Calculated properties

Within r²SCAN on r²SCAN+rVV10 geometries, a surface Ta atom (bonded to 5 N, and to C of the adsorbate; 0.4 Å below the adsorbate-free surface's top heavy atom; one of 2 alike) beside reacted CF3 (split into CF2 (on Ta) and F (on Ta)) on bare cubic TaN(100), distorted (coverage 0.65 per nm²) (remark: the thin slab distorts; the surface is metastable, as it has a lower form; other products may be lower) is found to have a Bader charge on Ta in the ground state of 1.82 e and a Bader charge on Ta in the core-hole state, including the charge of the hole of 1.31 e.